Relaxed structures from a DFT study of Cl on C's site next to Ti on Si's site in SiC (P63mc)

They can include metastable forms and reference structures, such as a clean host or a free molecule. Learned potentials proposed many of the starting structures, and made any amorphous part.

A periodic cell (C199ClSi199Ti, charge +2, net moment 1 μB), relaxed in DD-r2SCAN (15.1% exact exchange):
400
Lattice="15.3472 0 0 -7.6736 13.291 0 0 0 20.0951" pbc="T T T"
Si 0 0 0
Si 3.067 -0.001 0
Si 6.138 0.001 0.004
Si 9.209 0.001 0.004
Si 12.28 -0.001 0
Si -1.534 2.658 0.001
Si 1.533 2.658 0.001
Si 4.604 2.657 0.004
Si 7.673 2.658 0.005
Si 10.742 2.657 0.004
Si -3.069 5.317 0.003
Si -0.001 5.317 0.002
Si 3.068 5.318 0.003
Si 6.14 5.317 0.004
Si 9.207 5.317 0.004
Si -4.604 7.976 0.001
Si -1.535 7.975 0.002
Si 1.534 7.975 0.002
Si 4.603 7.976 0.001
Si 7.673 7.978 0
Si -6.14 10.633 0
Si -3.071 10.632 0.001
Si 0 10.632 0.003
Si 3.07 10.632 0.001
Si 6.139 10.633 0
C 0 0 1.881
C 3.068 -0.001 1.879
C 6.139 0.003 1.887
C 9.208 0.003 1.887
C 12.279 -0.001 1.878
C -1.534 2.659 1.881
C 1.534 2.659 1.881
C 4.606 2.658 1.887
C 7.673 2.659 1.887
C 10.74 2.657 1.887
C -3.069 5.317 1.883
C 0 5.317 1.884
C 3.068 5.317 1.883
C 6.14 5.315 1.887
C 9.206 5.315 1.887
C -4.604 7.975 1.881
C -1.535 7.975 1.884
C 1.534 7.975 1.884
C 4.603 7.975 1.881
C 7.673 7.976 1.879
C -6.139 10.633 1.881
C -3.069 10.632 1.881
C 0 10.632 1.883
C 3.069 10.632 1.881
C 6.139 10.633 1.881
Si 0 1.771 2.508
Si 3.066 1.77 2.506
Si 6.142 1.775 2.519
Si 9.204 1.775 2.519
Si 12.281 1.77 2.505
Si -1.535 4.431 2.511
Si 1.533 4.431 2.511
Si 4.601 4.432 2.509
Si 7.673 4.426 2.519
Si 10.745 4.432 2.51
Si -3.069 7.089 2.511
Si 0 7.089 2.512
Si 3.069 7.09 2.511
Si 6.139 7.092 2.506
Si 9.208 7.092 2.506
Si -4.605 9.747 2.509
Si -1.535 9.746 2.511
Si 1.535 9.747 2.511
Si 4.605 9.748 2.508
Si 7.674 9.748 2.508
Si -6.14 12.404 2.508
Si -3.072 12.404 2.507
Si 0 12.403 2.51
Si 3.073 12.404 2.505
Si 6.14 12.404 2.508
C 0 1.77 4.397
C 3.064 1.769 4.392
C 6.143 1.776 4.421
C 9.203 1.775 4.421
C 12.283 1.768 4.391
C -1.535 4.43 4.401
C 1.534 4.43 4.401
C 4.601 4.432 4.398
C 7.673 4.425 4.421
C 10.744 4.431 4.398
C -3.07 7.089 4.401
C 0 7.089 4.402
C 3.069 7.09 4.401
C 6.139 7.095 4.392
C 9.208 7.094 4.393
C -4.605 9.748 4.397
C -1.535 9.747 4.401
C 1.535 9.747 4.401
C 4.606 9.748 4.397
C 7.674 9.748 4.398
C -6.14 12.404 4.398
C -3.074 12.403 4.393
C 0 12.403 4.398
C 3.076 12.402 4.391
C 6.141 12.404 4.397
Si 0 -0.001 5.017
Si -1.532 2.657 5.015
Si 1.531 2.657 5.015
Si 4.591 2.657 5.004
Si 10.756 2.656 5.007
Si -3.068 5.317 5.019
Si -0.001 5.317 5.02
Si 3.066 5.318 5.019
Si 6.133 5.329 5.004
Si 9.213 5.327 5.008
Si -4.604 7.978 5.015
Si -1.535 7.975 5.02
Si 1.534 7.975 5.02
Si 4.603 7.979 5.015
Si 7.674 7.979 5.014
Si -6.139 10.633 5.017
Si -3.072 10.631 5.015
Si 0 10.631 5.019
Si 3.072 10.632 5.015
Si 6.14 10.633 5.017
Si -4.608 13.289 5.014
Si -1.542 13.282 5.008
Si 1.543 13.281 5.007
Si 4.608 13.289 5.014
Si 7.674 2.658 5.062
C 10.772 2.65 6.88
C -1.528 2.655 6.9
C 1.527 2.655 6.9
C 4.574 2.652 6.883
C -3.068 5.317 6.907
C -0.001 5.317 6.906
C 3.066 5.318 6.908
C 6.129 5.346 6.883
C 9.215 5.343 6.885
C -4.603 7.982 6.901
C -1.535 7.975 6.906
C 1.534 7.975 6.906
C 4.603 7.983 6.9
C 7.673 7.979 6.902
C -6.14 10.634 6.903
C -3.075 10.629 6.901
C 0 10.631 6.907
C 3.076 10.629 6.9
C 6.141 10.633 6.903
C -7.673 13.289 6.903
C -4.608 13.289 6.902
C -1.554 13.272 6.885
C 1.557 13.27 6.88
C 4.61 13.288 6.901
C 7.679 2.655 7.028
Si 7.676 0.774 7.513
Si 1.531 0.885 7.528
Si 4.598 0.881 7.52
Si 10.751 0.881 7.518
Si 13.816 0.884 7.528
Si -0.001 3.544 7.528
Si 3.046 3.546 7.529
Si 12.297 3.543 7.529
Si 6.04 3.601 7.493
Si 9.306 3.598 7.513
Si -1.533 6.204 7.532
Si 1.53 6.205 7.532
Si 4.591 6.222 7.529
Si 7.675 6.21 7.52
Si 10.753 6.219 7.53
Si -3.07 8.861 7.528
Si -0.001 8.858 7.532
Si 3.069 8.862 7.528
Si 6.138 8.865 7.528
Si 9.209 8.864 7.528
Si -4.607 11.517 7.528
Si -1.544 11.502 7.53
Si 1.545 11.503 7.529
Si 4.608 11.516 7.528
Si 7.674 11.519 7.529
C 7.683 0.659 9.359
C 1.532 0.884 9.424
C 4.604 0.884 9.418
C 10.749 0.883 9.418
C 13.818 0.884 9.423
Ti 7.622 2.686 9.361
C -0.001 3.547 9.421
C 3.023 3.544 9.424
C 12.321 3.542 9.424
C 9.409 3.65 9.359
C 5.925 3.668 9.369
C -1.532 6.205 9.425
C 1.53 6.205 9.425
C 4.581 6.243 9.424
C 7.675 6.204 9.418
C 10.763 6.239 9.425
C -3.068 8.86 9.421
C 0 8.857 9.425
C 3.067 8.86 9.421
C 6.139 8.864 9.424
C 9.209 8.864 9.423
C -4.607 11.516 9.423
C -1.556 11.484 9.425
C 1.558 11.482 9.424
C 4.609 11.516 9.423
C 7.674 11.519 9.424
Si -1.516 2.656 10.039
Si 1.512 2.656 10.039
Si 4.546 2.659 10.021
Si 10.79 2.663 10.017
Si -3.062 5.32 10.037
Si -0.001 5.318 10.041
Si 3.06 5.322 10.038
Si 9.239 5.344 10.016
Si 6.109 5.367 10.021
Si -4.596 7.991 10.039
Si -1.534 7.974 10.041
Si 1.533 7.975 10.041
Si 4.594 7.996 10.039
Si 7.675 7.984 10.036
Si -3.08 10.617 10.039
Si 0.001 10.625 10.037
Si 3.081 10.617 10.039
Si 6.143 10.634 10.042
Si 9.206 10.634 10.042
Si 1.554 13.248 10.017
Si -4.611 13.286 10.036
Si -1.543 13.25 10.016
Si 4.613 13.286 10.035
Si 7.674 13.287 10.042
Cl 7.66 2.666 11.776
C 0 0 11.93
C -1.521 2.661 11.929
C 1.519 2.662 11.929
C 4.569 2.662 11.927
C 10.776 2.661 11.926
C -0.001 5.318 11.929
C 3.069 5.317 11.93
C 6.118 5.345 11.927
C 9.227 5.341 11.925
C 12.277 5.316 11.93
C -4.594 7.985 11.928
C -1.534 7.974 11.929
C 1.533 7.974 11.929
C 4.593 7.987 11.929
C 7.674 7.98 11.93
C -6.138 10.633 11.93
C -3.074 10.619 11.928
C 0 10.634 11.93
C 3.074 10.619 11.929
C 6.139 10.633 11.93
C -4.609 13.288 11.93
C -1.546 13.263 11.925
C 1.549 13.261 11.926
C 4.61 13.288 11.93
Si -0.001 1.768 12.565
Si 3.015 1.765 12.565
Si 12.331 1.764 12.565
Si -1.53 4.434 12.561
Si 1.528 4.434 12.561
Si 4.585 4.441 12.578
Si 10.76 4.439 12.577
Si -3.064 7.092 12.561
Si -0.001 7.089 12.559
Si 3.063 7.093 12.561
Si 6.118 7.14 12.565
Si 9.228 7.137 12.563
Si -4.607 9.748 12.565
Si -1.534 9.74 12.561
Si 1.534 9.741 12.561
Si 4.607 9.75 12.565
Si 7.674 9.756 12.561
Si -6.147 12.4 12.561
Si -3.101 12.363 12.563
Si 0.001 12.386 12.577
Si 3.103 12.363 12.565
Si 6.147 12.4 12.561
Si 5.848 1.604 12.657
Si 9.504 1.602 12.657
Si 7.673 4.766 12.657
C 0 7.089 14.449
C 7.674 9.748 14.45
C -6.14 12.404 14.45
C -0.001 1.771 14.453
C 3.063 1.771 14.452
C 6.122 1.765 14.454
C 9.221 1.765 14.452
C 12.283 1.771 14.452
C -1.534 4.43 14.45
C 1.533 4.43 14.45
C 4.601 4.432 14.459
C 7.672 4.448 14.454
C 10.744 4.432 14.458
C -3.069 7.089 14.45
C 3.069 7.09 14.45
C 6.136 7.095 14.452
C 9.21 7.094 14.451
C -4.605 9.748 14.452
C -1.535 9.746 14.45
C 1.535 9.747 14.45
C 4.605 9.748 14.453
C -3.073 12.401 14.451
C -0.001 12.403 14.458
C 3.073 12.401 14.452
C 6.14 12.404 14.45
Si 0 -0.001 15.077
Si -1.527 2.661 15.08
Si 1.526 2.662 15.08
Si 4.575 2.67 15.097
Si 7.672 2.659 15.061
Si 10.77 2.671 15.096
Si -3.059 5.323 15.08
Si -0.001 5.319 15.075
Si 3.057 5.323 15.08
Si 6.114 5.335 15.097
Si 9.232 5.335 15.097
Si -4.598 7.98 15.079
Si -1.533 7.974 15.075
Si 1.532 7.974 15.075
Si 4.597 7.981 15.08
Si 7.674 7.984 15.08
Si -6.14 10.633 15.077
Si -3.071 10.625 15.079
Si 0 10.62 15.08
Si 3.07 10.625 15.08
Si 6.14 10.634 15.077
Si -4.612 13.287 15.08
Si -1.539 13.262 15.097
Si 1.538 13.261 15.096
Si 4.612 13.287 15.081
C 7.673 2.659 16.933
C 0 0 16.956
C 3.068 0 16.957
C 6.137 -0.001 16.962
C 9.209 0 16.961
C 12.278 0 16.957
C -1.535 2.659 16.958
C 1.534 2.659 16.958
C 4.602 2.658 16.962
C 10.744 2.658 16.961
C -3.069 5.317 16.958
C -0.001 5.317 16.956
C 3.068 5.317 16.958
C 6.138 5.319 16.962
C 9.208 5.318 16.962
C -4.604 7.975 16.957
C -1.535 7.975 16.955
C 1.534 7.975 16.956
C 4.603 7.975 16.958
C 7.673 7.976 16.957
C -6.139 10.633 16.956
C -3.069 10.633 16.957
C 0 10.632 16.958
C 3.069 10.633 16.958
C 6.139 10.633 16.956
Si 1.532 0.886 17.588
Si 4.598 0.883 17.593
Si 7.673 0.884 17.588
Si 10.748 0.883 17.593
Si 13.815 0.886 17.588
Si -0.001 3.547 17.589
Si 3.063 3.547 17.594
Si 6.136 3.546 17.588
Si 9.21 3.546 17.588
Si 12.283 3.547 17.593
Si -1.533 6.204 17.589
Si 1.532 6.204 17.589
Si 4.598 6.207 17.594
Si 7.673 6.209 17.593
Si 10.748 6.206 17.593
Si -3.068 8.86 17.589
Si 0 8.858 17.589
Si 3.067 8.86 17.589
Si 6.138 8.863 17.588
Si 9.209 8.863 17.588
Si -4.606 11.517 17.588
Si -1.536 11.513 17.593
Si 1.535 11.513 17.593
Si 4.605 11.517 17.588
Si 7.673 11.519 17.588
C 1.534 0.887 19.473
C 4.604 0.886 19.475
C 7.673 0.889 19.472
C 10.743 0.886 19.475
C 13.813 0.887 19.473
C 0 3.545 19.474
C 3.07 3.545 19.477
C 6.141 3.543 19.472
C 9.205 3.543 19.472
C 12.276 3.544 19.477
C -1.535 6.203 19.475
C 1.534 6.203 19.475
C 4.604 6.202 19.477
C 7.673 6.203 19.475
C 10.742 6.202 19.477
C -3.069 8.861 19.474
C 0 8.861 19.475
C 3.068 8.86 19.474
C 6.138 8.861 19.473
C 9.208 8.861 19.473
C -4.604 11.519 19.473
C -1.535 11.52 19.477
C 1.534 11.52 19.477
C 4.604 11.519 19.473
C 7.673 11.519 19.473

A periodic cell (C199ClSi199Ti, charge +1, net moment 2 μB), relaxed in DD-r2SCAN (15.1% exact exchange):
400
Lattice="15.3472 0 0 -7.6736 13.291 0 0 0 20.0951" pbc="T T T"
Si 0 0 -0.001
Si 3.067 -0.001 -0.001
Si 6.138 0.002 0.003
Si 9.208 0.001 0.004
Si 12.28 -0.001 0
Si -1.533 2.659 0.001
Si 1.533 2.659 0
Si 4.604 2.658 0.003
Si 7.673 2.659 0.004
Si 10.742 2.658 0.004
Si -3.069 5.318 0.003
Si 0 5.317 0.002
Si 3.068 5.318 0.002
Si 6.139 5.317 0.003
Si 9.207 5.317 0.003
Si -4.604 7.976 0
Si -1.535 7.975 0.001
Si 1.534 7.975 0.002
Si 4.603 7.976 0
Si 7.673 7.977 -0.001
Si -6.14 10.633 -0.001
Si -3.07 10.632 0
Si -0.001 10.632 0.003
Si 3.07 10.631 0.002
Si 6.139 10.633 -0.001
C 0 0 1.881
C 3.068 0 1.879
C 6.138 0.003 1.887
C 9.207 0.003 1.888
C 12.279 -0.001 1.879
C -1.534 2.659 1.882
C 1.534 2.659 1.881
C 4.605 2.658 1.886
C 7.672 2.659 1.887
C 10.74 2.658 1.888
C -3.07 5.318 1.884
C -0.001 5.318 1.884
C 3.068 5.318 1.883
C 6.14 5.316 1.886
C 9.205 5.316 1.887
C -4.604 7.975 1.881
C -1.535 7.975 1.883
C 1.533 7.975 1.884
C 4.603 7.975 1.881
C 7.673 7.977 1.879
C -6.139 10.633 1.88
C -3.07 10.633 1.881
C -0.001 10.633 1.884
C 3.069 10.632 1.882
C 6.139 10.633 1.881
Si -0.001 1.771 2.509
Si 3.066 1.771 2.506
Si 6.142 1.775 2.519
Si 9.204 1.775 2.52
Si 12.28 1.77 2.507
Si -1.535 4.431 2.511
Si 1.533 4.431 2.511
Si 4.601 4.432 2.509
Si 7.673 4.427 2.519
Si 10.744 4.432 2.511
Si -3.07 7.09 2.512
Si -0.001 7.089 2.513
Si 3.068 7.09 2.511
Si 6.138 7.093 2.506
Si 9.207 7.092 2.507
Si -4.606 9.748 2.509
Si -1.536 9.747 2.512
Si 1.534 9.747 2.511
Si 4.604 9.748 2.509
Si 7.673 9.748 2.508
Si -6.14 12.405 2.508
Si -3.073 12.404 2.507
Si -0.001 12.403 2.511
Si 3.072 12.404 2.507
Si 6.139 12.405 2.509
C -0.001 1.771 4.396
C 3.062 1.769 4.392
C 6.142 1.776 4.419
C 9.202 1.776 4.42
C 12.282 1.769 4.391
C -1.536 4.431 4.4
C 1.533 4.431 4.401
C 4.6 4.433 4.397
C 7.671 4.426 4.419
C 10.743 4.432 4.398
C -3.071 7.09 4.401
C -0.001 7.089 4.402
C 3.068 7.09 4.401
C 6.138 7.096 4.392
C 9.207 7.095 4.392
C -4.606 9.748 4.397
C -1.536 9.747 4.401
C 1.534 9.747 4.4
C 4.605 9.748 4.396
C 7.673 9.749 4.397
C -6.141 12.404 4.397
C -3.076 12.403 4.392
C -0.001 12.404 4.398
C 3.075 12.403 4.391
C 6.14 12.404 4.398
Si -0.001 0 5.018
Si -1.533 2.657 5.016
Si 1.53 2.657 5.016
Si 4.59 2.657 5.005
Si 10.755 2.656 5.009
Si -3.069 5.318 5.021
Si -0.002 5.317 5.021
Si 3.065 5.319 5.02
Si 6.133 5.33 5.005
Si 9.211 5.328 5.009
Si -4.605 7.978 5.017
Si -1.536 7.975 5.022
Si 1.533 7.976 5.021
Si 4.603 7.979 5.016
Si 7.673 7.98 5.016
Si -6.14 10.634 5.018
Si -3.073 10.632 5.017
Si -0.001 10.632 5.021
Si 3.071 10.632 5.016
Si 6.139 10.634 5.018
Si -4.609 13.289 5.016
Si -1.543 13.283 5.01
Si 1.542 13.282 5.01
Si 4.607 13.29 5.017
Si 7.673 2.659 5.065
C -0.001 -0.001 6.903
C 3.064 -0.001 6.902
C -1.529 2.656 6.898
C 1.525 2.656 6.9
C 4.572 2.653 6.881
C 10.77 2.651 6.88
C -3.069 5.318 6.906
C -0.002 5.317 6.906
C 3.065 5.319 6.907
C 6.128 5.347 6.881
C 9.213 5.344 6.883
C -4.605 7.982 6.901
C -1.536 7.976 6.906
C 1.533 7.976 6.906
C 4.601 7.984 6.9
C 7.672 7.98 6.902
C -6.141 10.634 6.903
C -3.076 10.63 6.901
C -0.001 10.632 6.906
C 3.074 10.629 6.898
C 6.14 10.634 6.903
C -1.556 13.273 6.883
C 1.554 13.271 6.88
C 4.608 13.289 6.901
C 7.675 2.657 7.024
Si 7.674 0.78 7.514
Si 1.53 0.885 7.53
Si 4.598 0.883 7.521
Si 10.748 0.883 7.526
Si 13.815 0.886 7.53
Si -0.004 3.544 7.531
Si 3.045 3.546 7.531
Si 12.296 3.544 7.532
Si 6.041 3.601 7.494
Si 9.3 3.597 7.514
Si -1.535 6.205 7.534
Si 1.529 6.206 7.534
Si 4.59 6.223 7.531
Si 7.673 6.21 7.522
Si 10.751 6.218 7.533
Si -3.071 8.862 7.531
Si -0.002 8.86 7.534
Si 3.068 8.864 7.531
Si 6.137 8.865 7.53
Si 9.208 8.864 7.53
Si -4.608 11.518 7.53
Si -1.544 11.504 7.533
Si 1.544 11.504 7.532
Si 4.605 11.517 7.53
Si 7.672 11.52 7.532
C 7.678 0.663 9.352
C 1.531 0.885 9.423
C 4.602 0.886 9.418
C 10.746 0.885 9.422
C 13.818 0.886 9.42
Ti 7.617 2.692 9.393
C -0.004 3.547 9.421
C 3.02 3.545 9.424
C 12.321 3.545 9.42
C 5.916 3.673 9.358
C 9.404 3.652 9.352
C -1.533 6.206 9.425
C 1.528 6.206 9.425
C 4.579 6.245 9.424
C 7.673 6.204 9.418
C 10.761 6.239 9.425
C -3.069 8.861 9.422
C -0.002 8.858 9.425
C 3.065 8.863 9.421
C 6.138 8.865 9.423
C 9.208 8.865 9.424
C -4.608 11.517 9.424
C -1.557 11.485 9.425
C 1.556 11.481 9.42
C 4.607 11.514 9.42
C 7.673 11.519 9.424
Si -1.52 2.656 10.048
Si 1.509 2.657 10.042
Si 4.544 2.662 10.023
Si 10.786 2.672 10.025
Si -3.064 5.318 10.041
Si -0.003 5.317 10.043
Si 3.058 5.323 10.039
Si 9.237 5.341 10.02
Si 6.106 5.366 10.023
Si -4.597 7.99 10.041
Si -1.535 7.975 10.043
Si 1.532 7.977 10.043
Si 4.592 7.997 10.042
Si 7.673 7.983 10.038
Si -3.079 10.619 10.041
Si 0.002 10.627 10.041
Si 3.079 10.622 10.048
Si 6.14 10.636 10.044
Si 9.204 10.635 10.043
Si 1.544 13.248 10.025
Si -4.611 13.288 10.038
Si -1.541 13.254 10.02
Si 4.614 13.285 10.037
Si 7.672 13.289 10.044
Cl 7.647 2.674 11.791
C 0.006 -0.001 11.931
C -1.52 2.655 11.935
C 1.519 2.661 11.93
C 4.564 2.664 11.926
C 10.795 2.694 11.904
C -3.068 5.321 11.931
C -0.002 5.318 11.93
C 3.066 5.318 11.929
C 6.114 5.349 11.925
C 9.222 5.342 11.925
C -4.596 7.985 11.93
C -1.535 7.975 11.93
C 1.532 7.976 11.93
C 4.594 7.987 11.93
C 7.673 7.98 11.93
C -6.138 10.632 11.931
C -3.074 10.621 11.93
C -0.003 10.629 11.931
C 3.08 10.622 11.935
C 6.142 10.628 11.931
C 1.53 13.229 11.904
C -4.609 13.289 11.93
C -1.55 13.266 11.925
C 4.629 13.277 11.916
Si 5.874 1.624 12.642
Si -0.004 1.77 12.564
Si 3.019 1.766 12.564
Si 12.298 1.753 12.569
Si -1.532 4.426 12.56
Si 1.526 4.433 12.56
Si 4.585 4.442 12.573
Si 10.758 4.435 12.566
Si 7.67 4.734 12.642
Si -3.063 7.09 12.56
Si -0.001 7.089 12.558
Si 3.063 7.095 12.56
Si 6.119 7.135 12.563
Si 9.224 7.129 12.562
Si -4.606 9.748 12.564
Si -1.533 9.741 12.56
Si 1.539 9.747 12.56
Si 4.604 9.751 12.564
Si 7.673 9.754 12.56
Si -6.145 12.402 12.56
Si -3.096 12.371 12.562
Si 0.003 12.39 12.566
Si 3.097 12.397 12.569
Si 6.149 12.399 12.554
Si 9.723 1.475 12.74
C 0 7.089 14.449
C 6.142 12.404 14.447
C 0.002 1.771 14.454
C 3.063 1.772 14.452
C 6.123 1.766 14.451
C 9.226 1.762 14.482
C 12.291 1.775 14.461
C -1.533 4.431 14.452
C 1.533 4.431 14.45
C 4.602 4.432 14.456
C 7.671 4.448 14.451
C 10.744 4.429 14.456
C -3.069 7.089 14.451
C 3.069 7.09 14.45
C 6.136 7.094 14.452
C 9.21 7.093 14.451
C -4.605 9.747 14.452
C -1.535 9.746 14.451
C 1.535 9.746 14.452
C 4.607 9.746 14.454
C 7.674 9.748 14.45
C -6.139 12.404 14.45
C -3.072 12.401 14.451
C 0.002 12.405 14.456
C 3.074 12.393 14.461
Si 15.346 -0.001 15.074
Si -1.526 2.661 15.081
Si 1.527 2.66 15.078
Si 4.581 2.668 15.092
Si 7.679 2.655 15.055
Si 10.77 2.664 15.105
Si -3.062 5.319 15.076
Si -0.002 5.319 15.073
Si 3.059 5.323 15.077
Si 6.119 5.332 15.092
Si 9.23 5.33 15.089
Si -4.598 7.979 15.077
Si -1.533 7.974 15.073
Si 1.532 7.975 15.073
Si 4.599 7.98 15.078
Si 7.674 7.982 15.077
Si -6.139 10.633 15.074
Si -3.07 10.626 15.077
Si 0.001 10.625 15.076
Si 3.071 10.624 15.081
Si 6.139 10.635 15.074
Si -4.61 13.287 15.077
Si -1.535 13.266 15.089
Si 1.543 13.265 15.105
Si 4.609 13.288 15.076
C 7.672 2.659 16.936
C 0 0 16.956
C 3.069 0 16.956
C 6.138 0 16.96
C 12.279 -0.001 16.959
C -1.532 2.66 16.962
C 1.535 2.659 16.958
C 4.602 2.658 16.961
C 10.748 2.661 16.973
C -3.069 5.317 16.958
C 0 5.317 16.956
C 3.069 5.317 16.958
C 6.138 5.318 16.961
C 9.208 5.318 16.96
C -4.604 7.975 16.957
C -1.535 7.975 16.956
C 1.534 7.974 16.956
C 4.603 7.974 16.958
C 7.673 7.975 16.956
C -6.139 10.633 16.955
C -3.069 10.633 16.957
C 0 10.632 16.958
C 3.069 10.629 16.962
C 6.139 10.633 16.956
C 1.535 13.286 16.973
Si 1.532 0.886 17.586
Si 4.6 0.884 17.59
Si 7.674 0.885 17.588
Si 10.748 0.883 17.594
Si 13.814 0.886 17.587
Si 0.001 3.547 17.589
Si 3.065 3.547 17.591
Si 6.138 3.545 17.587
Si 9.209 3.545 17.588
Si 12.285 3.548 17.596
Si -1.533 6.204 17.587
Si 1.532 6.204 17.587
Si 4.6 6.205 17.591
Si 7.674 6.207 17.59
Si 10.747 6.205 17.59
Si -3.068 8.86 17.587
Si 0 8.859 17.587
Si 3.068 8.859 17.589
Si 6.138 8.863 17.586
Si 9.209 8.862 17.586
Si -4.605 11.517 17.586
Si -1.534 11.514 17.59
Si 1.535 11.511 17.596
Si 4.605 11.517 17.587
Si 7.673 11.519 17.586
C 1.534 0.887 19.473
C 4.604 0.886 19.475
C 7.673 0.889 19.474
C 10.744 0.886 19.479
C 13.813 0.887 19.474
C 0.001 3.546 19.475
C 3.07 3.545 19.476
C 6.14 3.544 19.473
C 9.205 3.544 19.474
C 12.278 3.545 19.48
C -1.535 6.203 19.475
C 1.534 6.203 19.474
C 4.604 6.202 19.476
C 7.673 6.203 19.475
C 10.742 6.202 19.476
C -3.069 8.861 19.473
C -0.001 8.861 19.475
C 3.068 8.859 19.475
C 6.138 8.861 19.473
C 9.208 8.861 19.473
C -4.604 11.519 19.473
C -1.535 11.52 19.476
C 1.534 11.518 19.48
C 4.604 11.518 19.474
C 7.673 11.519 19.473
